CH3CH(CH3)OH adsorbed on Ru(0001) precovered with 9.8 CO per nm² (1.02 nm² cell) was studied in rev-vdW-DF2, where its shortest O–Ru bond length between adsorbate and surface equals 2.24 Å, its C-C bond length of the adsorbed species equals 1.52 Å and its d(C–O) in the adsorbate equals 1.50 Å.